Simulation summary

Within GGA-PBEsol, Ba3SrAg4Se6 [Cm] (-0.5% biaxial strain in the (100) plane) is found to have a lowest zone-centre optic mode frequency (negative when imaginary) of 38.80 1/cm.

Within r²SCAN, RbKS [F-43m] is found to have a νH of 0.312, a longitudinal acoustic velocity (polycrystalline average) of 3.551 km/s, a speed of sound (shear waves, polycrystal) of 1.858 km/s and a Debye temperature from elastic constants of 186.6 K.